DFT results

Within DFT (PBE), cesium potassium chloride (CsKCl2) [R-3m] (+1% biaxial strain in the (0001) plane, other dimensions held) is found to have a strain energy E_s of 0.315 meV/atom and a mean in-plane stress (negative in compression) of 0.294 GPa.